First-principles data

Task: estimate the HSE06 result for an Ag_Mg center in MgO (charge +2, spin 1/2, about D4h symmetry, nucleus: Mg with 6 O at 2.04 to 2.11 Å, 4.28 Å from the atom with the most spin, mean of 2 alike) (remark: the isotropic part lacks core polarization).
Answer: isotropic ²⁵Mg hyperfine coupling a -1.01 MHz and axial ²⁵Mg hyperfine coupling b (A∥ = a + 2b) -0.57 MHz